Simulation summary

1. a Si vacancy near the interface of pseudomorphic Si0.5Ge0.5 on Si(001), 2.1 Å into the Si0.5Ge0.5 from interface 1, at a site bonded to 2 Ge + 2 Si: TASK (remark: one site in one model; a nearby site is lower; a lower state of another sort isn't counted; the same calculation in HSE06 missed its lab check) Fermi level position above the Si0.5Ge0.5 VBM where the stable charge state changes between 0 and -1 0.19 eV
2. near-interface V_O, SiO2 on Si-strained Si0.5Ge0.5(001), 2.1 Å into the amorphous SiO2 from interface 2, at a site bonded to 2 Si: TASK (remark: one site in one model; one charge is only metastable; the defect moves or rebonds away from this site; the same calculation in HSE06 missed its lab check) Fermi level position above the Si0.5Ge0.5 VBM where the stable charge state changes between +2 and +1 -1.08 eV, Fermi level position above the Si0.5Ge0.5 VBM where the stable charge state changes between +2 and 0 -1.54 eV, Fermi level position above the Si0.5Ge0.5 VBM where the stable charge state changes between +1 and 0 -2.00 eV